{"compound": "clean MgO(100)", "system": "ligand transfer O* + GeF4 → O-GeF3* + F*, which hands F to a top Mg atom (originally bonded to 5 O), 1.41 nm² cell", "method": "r²SCAN+rVV10", "remark": "the saddle may be that of another motion", "Bader charge of the reacting Mg at the TS [e]": 1.76, "Bader charge of the reacting O at the TS [e]": -1.47, "Bader charge of the reacting Ge at the TS [e]": 2.61, "Bader charge of the reacting F at the TS [e]": -0.92}